{"formula": "Y2IrPd3", "sg": "R-3m", "xc": "DFT (PBEsol)", "E_f [eV per atom]": -0.76}
{"formula": "Tl2SnCl6", "sg": "Fm-3m", "case": "+1.5% biaxial strain in the (001) plane", "xc": "MS2", "total energy per atom referenced to zero strain [meV/atom]": 0.758, "avg. in-plane stress (+ = tension) [GPa]": 0.325}